DFT results

- Ni3 O6 Pt1 in R3, rhombohedral: TM volume 9.8 Å³/atom
- Ge1 O1 Ti2 in R-3m, rhombohedral: HSE volume 12.5 Å³/atom
- In2 N3 Sc1 in Immm, orthorhombic: r²SCAN volume 12.3 Å³/atom
- Cu1 Ni1 in Pmma, orthorhombic: HSE12 volume 11.1 Å³/atom
- Sn3Ge8C in P3m1: LDA volume 22.7 Å³/atom
- Hf1 S1 Se1 in P3m1, trigonal, at p = 0.5 GPa: rVV10 volume 23.9 Å³/atom
- PtPd2Li in P4/mmm: GGA-PBEsol volume 13.9 Å³/atom
- As1 Au1 in Cmcm, orthorhombic: PET-OMAD-S (machine-learned potential) volume 21.1 Å³/atom